First-principles data

Within r²SCAN, an In atom (neighbours O at 2.09, 2.12, 2.12, 2.18 and 2.47 Å; nearest metal Ga at 3.00 Å; 5.31 Å from the defect) at an O vacancy holding one H (charge 0; as H on metal; the missing O was bonded to 1 In and 2 Ga; nearest metals Ga at 1.7 Å, In at 2.2 Å, Ga at 2.4 Å, Ga at 3.4 Å and Ga at 3.8 Å) in amorphous multicomponent oxide with In, Ga and Zn cations in a mole ratio of 2:3:1 (remark: not checked against measurements; a learned potential made the glass; this method's Ga and In couplings were 30 to 70% too small in two measured radicals; the isotropic part lacks core polarization; this form is never the stable one in HSE06) is found to have an isotropic hyperfine constant A_iso of ¹¹⁵In of 814 MHz, an A_min(¹¹⁵In) (hyperfine principal value of smallest magnitude) of 775 MHz, a principal value of A(¹¹⁵In) with the second-largest magnitude of 780 MHz and a principal value of A(¹¹⁵In) with the largest magnitude of 888 MHz. An In atom (neighbours O at 2.08, 2.16, 2.21, 2.25, 2.25 and 2.35 Å; nearest metal Ga at 3.09 Å; 4.0 Å from the defect) at an O vacancy with one H 2.1 Å away (charge 0; as H on metal; the missing O was bonded to 2 In and 1 Zn; the metals nearest to the vacant site are In at 2.1 Å, In at 2.1 Å, Zn at 2.4 Å, Zn at 3.6 Å and Zn at 3.6 Å) in InGaZnO₄ in a low-density amorphous state at 5.53 g/cm³ was studied in LAK on r2SCAN geometries (remark: not checked against measurements; a learned potential made the glass; the structure isn't a minimum in HSE06; it may ionize in a larger cell; the isotropic part lacks core polarization; this form is never the stable one in HSE06), where its isotropic hyperfine constant A_iso of ¹¹⁵In equals 52.7 MHz, its A_min(¹¹⁵In) (hyperfine principal value of smallest magnitude) equals 52.5 MHz, its principal value of A(¹¹⁵In) with the second-largest magnitude equals 52.7 MHz and its principal value of A(¹¹⁵In) with the largest magnitude equals 53.0 MHz.